First-principles data

## bare GaN(10-10), ordered monolayer of the alcohol C8H18O (R-OH → RO* + H*, R = octyl, H* on a surface anion)
r2SCAN+rVV10 on rev-vdW-DF2 geometries results
remark: not checked against measurements; a small difference, which magnifies errors
reaction energy per additional molecule as coverage goes from 2.43 to 3.04 nm⁻² (negative if favourable): -3.5 eV
reaction energy per additional molecule as coverage goes from 3.04 to 4.06 nm⁻² (negative if favourable): -3.2 eV

## bare (001) surface of the monoclinic polymorph of ZrO₂, ordered monolayer of the amine C12H27N (R-NH2 → RNH2*, R = dodecyl)
r2SCAN+rVV10 on rev-vdW-DF2 geometries results
remark: not checked against measurements; the surface may rebuild to a lower form; a small difference, which magnifies errors; at one density or more, includes a rearrangement of the surface
reaction energy per additional molecule as coverage goes from 2.48 to 3.73 nm⁻² (negative if favourable): -2.3 eV

## bare Nb(110), ordered monolayer of the carboxylic acid C11H5F17O2 (R-COOH → RCOO* + ½ H2, R = 1H,1H,2H,2H-perfluorodecyl)
BEEF-vdW on rev-vdW-DF2 geometries results
remark: not checked against measurements; a small difference, which magnifies errors; at one density or more, a carboxylate has bent over, and binds through its carbon too
reaction energy per additional molecule as coverage goes from 2.61 to 3.26 nm⁻² (negative if favourable): -4.8 eV
reaction energy per additional molecule as coverage goes from 3.26 to 3.72 nm⁻² (negative if favourable): -2.6 eV

## unpassivated (110) face of rutile-structured TiO₂, ordered monolayer of the thiol C11H22S (R-SH → RS* + H*, R = undec-10-enyl, H* on a surface anion)
r2SCAN+rVV10 on rev-vdW-DF2 geometries results
remark: not checked against measurements; sensitive to the slab's thickness; a small difference, which magnifies errors; at one density or more, not every molecule is bonded to the surface; at one density or more, protons moved, so the layer isn't quite the equation's product
reaction energy per additional molecule as coverage goes from 3.49 to 5.23 nm⁻² (negative if favourable): -0.9 eV